* potassium technetium selenide (K2Tc3Se6) (#15), H(i): the study of a defect (r2SCAN, against HSE06's band edges) formation energy of the defect with the Fermi level at mid-gap, under growth conditions that favour it 1.21 eV, ΔE_form(H_i, q = +1) at the VBM 0.41 eV
* half-Heusler IrZrSb, H(i): the study of a defect (r2SCAN+rVV10, against HSE06's band edges) formation energy of the defect with the Fermi level at mid-gap, under growth conditions that favour it 1.76 eV, ΔE_form(H_i, q = +1) at the VBM 0.72 eV
* hexagonal Li2O2, H(i): the study of a defect (r2SCAN, against HSE06's band edges) formation energy of the defect with the Fermi level at mid-gap, under growth conditions that favour it 0.57 eV
* orthorhombic PbCsBr3, Se(Br): the study of a defect (r2SCAN+rVV10, against HSE06's band edges, with one trapped carrier's self-interaction removed) formation energy of the defect with the Fermi level at mid-gap, under growth conditions that favour it 0.31 eV, acceptor PL peak energy 0.98 eV, classical energy barrier to non-radiative capture at the defect 0.29 eV
* Ca2AsCl (R-3m), interstitial H: the study of a defect (r2SCAN+rVV10, against HSE06's band edges) formation energy of the defect with the Fermi level at mid-gap, under growth conditions that favour it 0.85 eV, ΔE_form(H_i, q = +1) at the VBM 0.41 eV
* K3Br2Cl (#139), H(i): the study of a defect (r2SCAN, against HSE06's band edges) formation energy of the defect with the Fermi level at mid-gap, under growth conditions that favour it 2.31 eV
* calcium bismuth telluride (Ca4Bi2Te) (#122), H(i): the study of a defect (r2SCAN+rVV10, against HSE06's band edges) formation energy of the defect with the Fermi level at mid-gap, under growth conditions that favour it 0.74 eV
* cesium copper oxide (CsCuO) (#63), H(i): the study of a defect (r2SCAN+rVV10, against HSE06's band edges) formation energy of the defect with the Fermi level at mid-gap, under growth conditions that favour it 1.92 eV
* Sr2NI (#166), Te(I): the study of a defect (r2SCAN+rVV10, against HSE06's band edges) formation energy of the defect with the Fermi level at mid-gap, under growth conditions that favour it 1.14 eV, defect-related photoluminescence (PL) peak energy 1.97 eV
* Ag2HgO2 (P43212), interstitial H: the study of a defect (r2SCAN, against HSE06's band edges) formation energy of the defect with the Fermi level at mid-gap, under growth conditions that favour it 0.64 eV
* sodium aluminum telluride (Na3AlTe3) (#15), Sb(Te): the study of a defect (r2SCAN+rVV10, against HSE06's band edges) formation energy of the defect with the Fermi level at mid-gap, under growth conditions that favour it 0.85 eV
* La2O2Te (I4/mmm), Te vacancy: the study of a defect (r2SCAN, against HSE06's band edges) formation energy of the defect with the Fermi level at mid-gap, under growth conditions that favour it -0.96 eV
* orthorhombic InS (Pnnm), interstitial H: the study of a defect (r2SCAN+rVV10, against HSE06's band edges) formation energy of the defect with the Fermi level at mid-gap, under growth conditions that favour it 1.32 eV
* potassium lutetium tin oxide (KLuSnO4) (#26), H(i): the study of a defect (r2SCAN+rVV10, against HSE06's band edges) formation energy of the defect with the Fermi level at mid-gap, under growth conditions that favour it 0.34 eV
* wurtzite BP, H(i): the study of a defect (r2SCAN, against HSE06's band edges) formation energy of the defect with the Fermi level at mid-gap, under growth conditions that favour it 3.35 eV
* CsAlS2 (C2/c), interstitial H: the study of a defect (r2SCAN+rVV10, against HSE06's band edges) formation energy of the defect with the Fermi level at mid-gap, under growth conditions that favour it 2.26 eV
* cadmium rhodium sulfide (CdRh2S4) (#227), H(i): the study of a defect (r2SCAN+rVV10, against HSE06's band edges) formation energy of the defect with the Fermi level at mid-gap, under growth conditions that favour it 1.67 eV
* copper zinc iodide (Cu2ZnI4) (#82), H(i): the study of a defect (r2SCAN, against HSE06's band edges) formation energy of the defect with the Fermi level at mid-gap, under growth conditions that favour it 1.69 eV
* antifluorite Li2Te (Fm-3m), interstitial H: the study of a defect (r2SCAN, against HSE06's band edges, with one trapped carrier's self-interaction removed) formation energy of the defect with the Fermi level at mid-gap, under growth conditions that favour it 2.33 eV
* Cu2BeSiS4 (Pnma), P on S's site: the study of a defect (r2SCAN+rVV10, against HSE06's band edges, with one trapped carrier's self-interaction removed) formation energy of the defect with the Fermi level at mid-gap, under growth conditions that favour it 0.50 eV
* zinc beryllium sulfide (ZnBeS2) (#26), Li(i): the study of a defect (r2SCAN, against HSE06's band edges, with one trapped carrier's self-interaction removed) formation energy of the defect with the Fermi level at mid-gap, under growth conditions that favour it 1.24 eV
* thallium tin chloride (TlSn2Cl5) (#140), In(Sn): the study of a defect (r2SCAN+rVV10, against HSE06's band edges) formation energy of the defect with the Fermi level at mid-gap, under growth conditions that favour it 0.49 eV, luminescence peak position 0.74 eV
* PbInI3 (Cmcm), Te on I's site: the study of a defect (r2SCAN, against HSE06's band edges) formation energy of the defect with the Fermi level at mid-gap, under growth conditions that favour it 0.68 eV, acceptor PL peak energy 0.78 eV, classical energy barrier to non-radiative capture at the defect 0.19 eV
* LaCuSe2 (P21/c), interstitial H: the study of a defect (r2SCAN, against HSE06's band edges) formation energy of the defect with the Fermi level at mid-gap, under growth conditions that favour it 1.54 eV
* NaCs2SbCl6 double perovskite, H(i): the study of a defect (r2SCAN+rVV10, against HSE06's band edges) formation energy of the defect with the Fermi level at mid-gap, under growth conditions that favour it 2.09 eV, ΔE_form(H_i, q = +1) at the VBM 0.15 eV
* sodium iridium chloride (Na3IrCl6) (#163), H(i): the study of a defect (r2SCAN, against HSE06's band edges) formation energy of the defect with the Fermi level at mid-gap, under growth conditions that favour it 1.43 eV
* Li2SiS3 (#36), H(i): the study of a defect (r2SCAN+rVV10, against HSE06's band edges) formation energy of the defect with the Fermi level at mid-gap, under growth conditions that favour it 1.63 eV
* CuAlTe2 (Cmmm), interstitial H: the study of a defect (r2SCAN, against HSE06's band edges) formation energy of the defect with the Fermi level at mid-gap, under growth conditions that favour it 1.60 eV
* tetragonal Pb2CsBr5 (#140), Se(Br): the study of a defect (r2SCAN+rVV10, against HSE06's band edges) formation energy of the defect with the Fermi level at mid-gap, under growth conditions that favour it 0.27 eV
* bismuth chloride (BiCl3) (#62), Pb(Bi): the study of a defect (r2SCAN+rVV10, against HSE06's band edges, with one trapped carrier's self-interaction removed) formation energy of the defect with the Fermi level at mid-gap, under growth conditions that favour it 0.58 eV
* actinium copper sulfide (AcCuS2) (#14), H(i): the study of a defect (r2SCAN, against HSE06's band edges) formation energy of the defect with the Fermi level at mid-gap, under growth conditions that favour it 0.97 eV, defect formation energy of the +1 hydrogen interstitial at the valence band edge with respect to gaseous H2 0.28 eV
* thallium lanthanum telluride (TlLaTe2) (#166), H(i): the study of a defect (r2SCAN+rVV10, against HSE06's band edges) formation energy of the defect with the Fermi level at mid-gap, under growth conditions that favour it 0.99 eV